Task: estimate the PBEsol result for Ta4Al (I4/m).
Answer: density of states within about 0.2 eV of the Fermi level 0.906 states/eV per atom, Drude plasma energy (mean over directions) 3.674 eV, Drude plasma energy (in the basal plane) 3.287 eV, Drude plasma energy (along c) 4.346 eV, resistivity times mean free path, ρλ (mean over directions) 13.08 10⁻¹⁶ Ω m² and resistivity times mean free path, ρλ (in the basal plane) 16.10 10⁻¹⁶ Ω m²

Q: What does WC give for MnO6Pd2Pt (Cmmm, no. 65) (+1.5% (001) biaxial strain, out-of-plane dimension fixed)?
A: The density of states within about 0.2 eV of the Fermi level is 0.413 states/eV per atom, the spin polarisation near the Fermi level is -26.24 % and the largest spin moment on one atom is 4.124 μB.

Q: What does LDA give for SnVS3Se (P3m1) (on the lattice of SnTaS3Se)?
A: The density of states within about 0.2 eV of the Fermi level is 0.453 states/eV per atom, the spin polarisation near the Fermi level is 69.24 % and the largest spin moment on one atom is 1.062 μB.

Q: What does PBEsol give for Mo5W (P4/mmm, no. 123) (constrained to the Ta5W lattice)?
A: The density of states within about 0.2 eV of the Fermi level is 0.619 states/eV per atom, the Drude plasma energy (mean over directions) is 7.136 eV, the Drude plasma energy (in the basal plane) is 7.183 eV, the Drude plasma energy (along c) is 7.040 eV, the resistivity times mean free path, ρλ (mean over directions) is 7.558 10⁻¹⁶ Ω m² and the resistivity times mean free path, ρλ (in the basal plane) is 7.525 10⁻¹⁶ Ω m².

Q: What does WC give for GeSi2Sn (P3m1, no. 156) (-2% biaxial strain parallel to (10-10))?
A: The density of states within about 0.2 eV of the Fermi level is 0.140 states/eV per atom, the energy relative to the unstrained cell is 8.811 meV/atom and the mean in-plane stress, positive in tension is -2.964 GPa.

Task: estimate the PBEsol result for AuPt5 (P4/mmm, no. 123) (at p = 15 GPa).
Answer: density of states within about 0.2 eV of the Fermi level 1.396 states/eV per atom

Q: What does LDA give for Al3Ir2Rh (Cmmm, no. 65) (-2% biaxial strain parallel to (001)) (remark: doubtful: the average over energy may be far from the value at the Fermi level itself, and can even change the other way)?
A: The density of states within about 0.2 eV of the Fermi level is 0.291 states/eV per atom.

Q: What does r2SCAN+SOC give for η-AuSn4 (Ccce) (+1.6% biaxial strain in the (010) plane)?
A: The density of states within about 0.2 eV of the Fermi level is 0.426 states/eV per atom, the energy relative to the unstrained cell is 2.752 meV/atom and the mean in-plane stress, positive in tension is 1.083 GPa.

Task: estimate the HSE06 result for NbTaV4 (F-43m, no. 216) (remark: doubtful: the average over energy may be far from the value at the Fermi level itself, and can even change the other way).
Answer: density of states within about 0.2 eV of the Fermi level 1.357 states/eV per atom

Q: What does PBEsol+SOC give for Y2PdAg (Fm-3m)?
A: The density of states within about 0.2 eV of the Fermi level is 0.727 states/eV per atom.

Task: estimate the WC result for W2MoNi (P4/mmm).
Answer: density of states within about 0.2 eV of the Fermi level 0.818 states/eV per atom and mean Fermi velocity 5.251 10⁵ m/s

Q: What does rVV10 give for Mo2SeTe3 (Pm, no. 6) (-1.5% [100] uniaxial strain)?
A: The density of states within about 0.2 eV of the Fermi level is 0.282 states/eV per atom, the energy relative to the unstrained cell is 1.915 meV/atom and the uniaxial stress, positive in tension is -1.698 GPa.

Q: What does HSE06 give for Cu3Sc (Fm-3m, no. 225)?
A: The density of states within about 0.2 eV of the Fermi level is 0.533 states/eV per atom and the mean Fermi velocity is 6.345 10⁵ m/s.

Task: estimate the TM result for MnCoTe (F-43m).
Answer: density of states within about 0.2 eV of the Fermi level 0.395 states/eV per atom, mean Fermi velocity 4.926 10⁵ m/s, spin polarisation near the Fermi level 100 % and largest spin moment on one atom 3.504 μB

Task: estimate the r2SCAN result for Ni2B (dinickel boride) (I4/mcm, no. 140) (+2% biaxial strain parallel to (001)).
Answer: density of states within about 0.2 eV of the Fermi level 0.640 states/eV per atom, energy relative to the unstrained cell 10.32 meV/atom and mean in-plane stress, positive in tension 9.265 GPa

Q: What does vdW-DF3-opt2 give for Al4MoRu5 (P4/mmm, no. 123)?
A: The density of states within about 0.2 eV of the Fermi level is 0.756 states/eV per atom.

Task: estimate the LDA result for CuFeN (P4/nmm, no. 129).
Answer: density of states within about 0.2 eV of the Fermi level 0.997 states/eV per atom, spin polarisation near the Fermi level -41.61 % and largest spin moment on one atom 2.186 μB

Task: estimate the r2SCAN result for CN2TiW2 (Cm, no. 8).
Answer: density of states within about 0.2 eV of the Fermi level 0.081 states/eV per atom, Drude plasma energy (mean over directions) 1.595 eV and resistivity times mean free path, ρλ (mean over directions) 81.80 10⁻¹⁶ Ω m²

Q: What does HSE06 give for CHf2N3Zr2 (P4mm, no. 99)?
A: The density of states within about 0.2 eV of the Fermi level is 0.242 states/eV per atom.

Q: What does WC give for ScTaP (P4/nmm)?
A: The density of states within about 0.2 eV of the Fermi level is 0.537 states/eV per atom.

Task: estimate the r2SCAN result for BPt2 (P63/mmc, no. 194) (+2.25% biaxial strain parallel to (0001)).
Answer: density of states within about 0.2 eV of the Fermi level 0.518 states/eV per atom and mean in-plane stress, positive in tension 6.610 GPa

Q: What does PBEsol give for CoFe2Pb (F-43m, no. 216)?
A: The density of states within about 0.2 eV of the Fermi level is 0.785 states/eV per atom, the mean Fermi velocity is 3.121 10⁵ m/s, the spin polarisation near the Fermi level is -36.05 %, the shear modulus (Hill average) is 47.90 GPa, the Young's modulus (Hill average) is 130.8 GPa and the elastic constant C11 is 191.6 GPa.

Task: estimate the HSE06 result for Pb5Si3 (Cm, no. 8).
Answer: density of states within about 0.2 eV of the Fermi level 0.115 states/eV per atom

Task: estimate the HSE06 result for Au3LiY4 (P4/mmm, no. 123) (+1.2% biaxial strain parallel to (001)).
Answer: density of states within about 0.2 eV of the Fermi level 0.486 states/eV per atom, energy relative to the unstrained cell 3.044 meV/atom and mean in-plane stress, positive in tension 1.605 GPa

Task: estimate the HSE12s result for AuPdZn (I4mm, no. 107) (+2.25% (001) biaxial strain, out-of-plane dimension fixed) (remark: doubtful: it relaxed to a cell whose proportions differ from the given one's by over 8%).
Answer: density of states within about 0.2 eV of the Fermi level 0.285 states/eV per atom, mean Fermi velocity 10.14 10⁵ m/s, energy relative to the unstrained cell 12.25 meV/atom and mean in-plane stress, positive in tension 5.371 GPa

Task: estimate the rev-vdW-DF2 result for Hf3N4Ta (P4/mmm, no. 123) (constrained to the Hf3ZrN4 lattice).
Answer: density of states within about 0.2 eV of the Fermi level 0.316 states/eV per atom

Q: What does HSE12s give for Hf2Pt2Sr (I4/mmm, no. 139)?
A: The density of states within about 0.2 eV of the Fermi level is 0.507 states/eV per atom.

Task: estimate the r2SCAN+D3(BJ) result for Ag2ScY (P4/mmm, no. 123) (constrained to the YScCu2 lattice).
Answer: density of states within about 0.2 eV of the Fermi level 0.654 states/eV per atom, mean Fermi velocity 4.633 10⁵ m/s, Drude plasma energy (mean over directions) 5.159 eV, Drude plasma energy (in the basal plane) 5.452 eV, Drude plasma energy (along c) 4.519 eV and resistivity times mean free path, ρλ (mean over directions) 10.86 10⁻¹⁶ Ω m²

Q: What does r2SCAN give for AgCuZn2 (I4/mmm, no. 139)?
A: The density of states within about 0.2 eV of the Fermi level is 0.243 states/eV per atom, the mean Fermi velocity is 14.07 10⁵ m/s, the Drude plasma energy (mean over directions) is 9.652 eV, the Drude plasma energy (in the basal plane) is 9.539 eV, the Drude plasma energy (along c) is 9.874 eV and the resistivity times mean free path, ρλ (mean over directions) is 7.633 10⁻¹⁶ Ω m².

Task: estimate the rVV10 result for AsGeTe2Ti2 (P-4m2, no. 115).
Answer: density of states within about 0.2 eV of the Fermi level 0.402 states/eV per atom, shear modulus (Hill average) 29.51 GPa, Young's modulus (Hill average) 73.42 GPa, elastic constant C11 140.0 GPa, elastic constant C12 48.56 GPa and elastic constant C13 22.75 GPa

Task: estimate the rVV10 result for HfZrSe2Te2 (Cm) (-3% biaxial strain in the (100) plane).
Answer: density of states within about 0.2 eV of the Fermi level 0.261 states/eV per atom, energy relative to the unstrained cell 16.44 meV/atom and mean in-plane stress, positive in tension -3.091 GPa

Q: What does r2SCAN give for CGe5Si2 (P3m1, no. 156) (+1.5% strain along [11-20], no Poisson relaxation)?
A: The density of states within about 0.2 eV of the Fermi level is 0.062 states/eV per atom, the energy relative to the unstrained cell is 2.192 meV/atom and the uniaxial stress, positive in tension is 2.375 GPa.